With DFT (LDA), we obtain for the (110) surface of Se [Pbam] (18.1 Å film) (remark: doubtful: it includes the strain energy of another functional's geometry) a surface energy of 0.25 J/m2. As measured, Se (P3121) has a mean surface energy of 0.291 J/m² (sessile drop).
Calculations on Sn-site vanadium (site 1 of 3) in Sn3Ge2SiN8 [Pm] (11.1% V) with DFT-PBEsol (remark: doubtful: the moment doesn't fit the electron count, so bands are partly filled on this k-mesh) yield a net spin moment of the cell of 0.888 μB and a largest spin moment on one atom of 0.746 μB.
With DFT-PBEsol, we obtain for WMo [Cmmm] a density of states within about 0.2 eV of the Fermi level of 0.540 states/eV per atom and a mean Fermi velocity of 7.582 10⁵ m/s.
With rev-vdW-DF2, we obtain for a neutral Ga-site vacancy (V_Ga) in Al2GaBN4 [Pm] (32-atom cell) a theoretical widest gap near the Fermi level of 1.801 eV and a theoretical gap between filled and empty levels of 0.000 eV.
Calculations on Bi2O2Se(101) [I4/mmm] (3.7 Å film) with DFT-PBEsol yield an electron affinity of 3.44 eV.
Calculations on NbTiO4(100) [Cmmm] (13.2 Å film) with DFT-PBEsol yield a surface energy of 0.73 J/m2.
With DFT-PBE, we obtain for Sn2K2AsSb(11-20) [P3m1] (8.7 Å film) a theoretical band gap of 0.66 eV.
With PET-OMAD-S (machine-learned potential), we obtain for Al3As2Bi [I-4m2] an energy of formation of -0.21 eV/atom.
Calculations on hexagonal TaSi2(0001) (13.1 Å film) with DFT-PBE yield a density of states within about 0.2 eV of the Fermi level of 0.640 states/eV per atom.
Calculations on a neutral O vacancy (site 1 of 2) in HfZrSi2O8 [I-4m2] (36-atom cell) with PBE0@PBE yield a theoretical widest gap near the Fermi level of 4.918 eV and a theoretical gap between filled and empty levels of 4.918 eV.
With DFT-HSE06, we obtain for ZnHgCdSe3(11-20) [P3m1] (4.2 Å film) a theoretical band gap of 2.62 eV.
Calculations on the (010) surface of AlGaAs2 [Cm] (7.9 Å film) with HSE06@PBE yield an ionization energy of 5.72 eV.
With r2SCAN+D4, we obtain for a nanosheet of ordered In0.5Ga0.5Se [P3m1] (3 layers) (remark: doubtful) an ionization energy of 5.98 eV.
Calculations on Al-site Pb (Pb_Al) (next to 3 Al and 11 Li) in Al4Li5 [C2/m] (1 in 32) with DFT (LDA) (remark: doubtful: it includes the strain energy of another functional's geometry) yield a substitution energy of -0.06 eV.
Calculations on NiPt2CoSi2(11-20) [R3m] (3.8 Å film) with DFT-PBEsol yield a work function of 4.78 eV.
Calculations on a neutral Mg-site vacancy (V_Mg) in ordered Mg0.5Zn0.5O [R-3m] (under -1.5% of biaxial strain in the (0001) plane ({111} on the underlying cubic axes), 28-atom cell) with DFT-PBEsol yield a mean outward shift of the defect site's first shell of neighbours of 0.169 Å and a largest shift of a host atom of 0.174 Å.
With DFT-PBEsol, we obtain for NbTaLi2O6(11-20) [R-3] (5.2 Å film) a surface energy of 0.96 J/m2.
With DFT-PBE, we obtain for a neutral Zn-on-Sn antisite (Zn_Sn) in SnZnP2 [P-4m2] (32-atom cell, from the pure elements) a defect formation energy of 1.03 eV.
Calculations on ordered Sn0.5Ge0.5O2(100) [Cmmm] (12.9 Å film) with DFT-PBEsol yield an electron affinity of 7.20 eV.
Calculations on RuGe [Pm-3m] with DFT-r2SCAN yield a bulk modulus of 232 GPa.
Calculations on a (001) slab of sanmartinite (WZnO4) (7.4 Å film) with DFT-PBE (remark: doubtful: it includes the strain energy of another functional's geometry) yield a surface energy of 0.93 J/m2.
Calculations on a neutral N-site vacancy (V_N) in NbZrN2 [P-6m2] (36-atom cell) with DFT-PBE yield a mean outward shift of the defect site's first shell of neighbours of 0.013 Å and a largest shift of a host atom of 0.075 Å.
With optB86b-vdW, we obtain for In-site Sn (Sn_In) in InHg [R-3m] (under +2.4% of biaxial strain in the (0001) plane, 1 in 16) a density of states within about 0.4 eV of the Fermi level of 0.427 states/eV per atom.
Calculations on TiZr2Pb2BaO9 [P3m1] with MACE-MPA-0+D3(BJ) (machine-learned potential) yield a volume of 14.2 Å³/atom.